formula & symmetry & method & formation enthalpy [eV atom⁻¹] \\
\hline
Bi$_5$Ga$_2$O$_{12}$ & C2/m & r2SCAN & -1.4 \\